{"formula": "H abstraction from CH₃CH₂OH* forming CH₃CHOH* and H* on Mo(110) functionalized with 2.3 acac per nm²", "case": "1.75 nm² cell, acac: acetylacetonate", "xc": "harmonic transition-state theory on r2SCAN+rVV10//rev-vdW-DF2", "remark": "the same calculation in rev-vdW-DF2 missed its lab check on clean surfaces' barriers; the layer has a lower arrangement that the search missed; any barrier to entering the layer is left out", "log₁₀ of the reaction probability per gas-surface collision at 300 °C, without blocking by the layer": -3.1}
{"formula": "the reaction Ru(cymene)(chd)* → Ru(cymene)* + chd* on Ru(0001) precovered with 10.1 H per nm²", "case": "1.59 nm² cell, chd: 1,3-cyclohexadiene, cymene: p-cymene", "xc": "harmonic transition-state theory on optB88-vdW//rev-vdW-DF2", "remark": "the same calculation in rev-vdW-DF2 missed its lab check on clean surfaces' barriers; the layer rearranges into a higher form than its reference, and a lower one may exist; the search may have missed a lower arrangement of the layer; the path may rise further; any barrier to entering the layer is left out; only an estimate, as no saddle converged; may be too fast, as any rise to the separated fragments isn't counted", "log₁₀ of the reaction probability per gas-surface collision at 300 °C, without blocking by the layer": -2.7}
{"formula": "dissociation of adsorbed CH₃OH into adsorbed CH₃O and H on Rh(211) at an EtCp precoverage of 1.7 nm⁻²", "case": "simulation cell of 1.78 nm² in the surface plane", "xc": "harmonic transition-state theory on r2SCAN+rVV10//rev-vdW-DF2", "remark": "the same calculation in rev-vdW-DF2 missed its lab check on clean surfaces' barriers; any barrier to entering the layer is left out; the slab's lower magnetic state isn't used", "log₁₀ of the reaction probability per gas-surface collision at 300 °C, without blocking by the layer": -0.1}
{"formula": "reaction Ir(EtCp)(CO)2* → Ir(EtCp)(CO)* + CO* on Ir(111) precovered with 1.9 (EtCp) per nm²", "case": "simulation cell of 1.61 nm² in the surface plane", "xc": "harmonic transition-state theory on RPBE//rev-vdW-DF2", "remark": "may be too fast, as any rise to the separated fragments isn't counted", "log₁₀ of the reaction probability per gas-surface collision at 300 °C, without blocking by the layer": -12.1}